DFT results

When gallium-site lead in a sheet of GaS (1 in every 18 substituted) is calculated with DFT-PBE (remark: doubtful), the total magnetization of the cell is 0.968 Bohr magnetons.